{"compound": "Sc3NiSi3", "space_group": "C2/m", "system": "element: Si", "method": "r²SCAN, with a core hole", "mean E_B(Si 2p3/2) with the core hole included [eV]": 98.26, "span of 2p3/2 XPS binding energies over all silicon sites [eV]": 0.19}